{"formula": "amorphous P0.9Pr0.1O2.4 on GaN", "xc": "r2SCAN meta-GGA", "remark": "a learned potential made the glass", "insulator density [g/cm³]": 2.211, "insulator's optical permittivity": 2.056}
{"formula": "Hf3Ru on amorphous HfO2", "xc": "r2SCAN meta-GGA", "remark": "a learned potential made the glass", "work function of the parted electrode [eV]": 3.509, "unrelaxed work of separation [J/m²]": 3.561}